First-principles data

oxygen vacancy (V_O) close to the interface between amorphous Al2O3 and amorphous InGaZn4O7, interface 2, depth 2.6 Å into a-InGaZn4O7, 3 indium neighbors by HSE (remark: one site in one model; a metastable level; the glass itself may hold the carrier; this method missed its lab check) => (+1/0) charge transition level above the a-InGaZn4O7 VBM 2.38 eV, trap depth below the conduction band of amorphous InGaZn4O7, +1/0 transition 0.09 eV, (+1/0) charge transition level above the a-Al2O3 VBM 2.55 eV, trap depth below the conduction band of amorphous Al2O3, +1/0 transition 2.89 eV
an O vacancy with added N near the interface of amorphous HfO2 on amorphous InGaZn4O7, 0.6 Å into the amorphous InGaZn4O7 from interface 1 by TASK (remark: one site in one model; a metastable level in HSE06; the glass itself may hold the carrier; the same calculation in HSE06 missed its lab check) => (+1/0) charge transition level above the a-InGaZn4O7 VBM 0.60 eV, (0/-1) charge transition level above the a-InGaZn4O7 VBM 0.87 eV